Computed values

Calculations on InAuN2 (space group R-3m, No. 166) with DFT (PBEsol) yield a N(E) within ~0.2 eV of EF of 0.570 states/eV per atom and an average vF of 5.086 10⁵ m/s.